Task: estimate the r²SCAN result for interstitial O in HfO2 (Pca21) (net spin 1 μB at charge -1 and 0 μB at charge -2) (remark: one charge is never the lowest (negative U); such values missed their lab check).
Answer: energy of the effective phonon mode at charge -1, 1D configuration coordinate for the -1/-2 transition 26 meV, reorganisation energy λ for q = -2, starting at the q = -1 equilibrium geometry 1.62 eV, Huang–Rhys factor S for relaxation in charge state -2 from the geometry of charge state -1 46, energy of the effective phonon mode at charge -2, 1D configuration coordinate for the -1/-2 transition 31 meV and 0 K emission peak width (FWHM) for capture of a CBM electron by the -1 charge state 0.60 eV